Computed values

| formula | space group | theory | net magnetization [μ_B/atom] |
|---|---|---|---|
| LaFe2Si | P63/mmc | optPBE-vdW | 0.61 |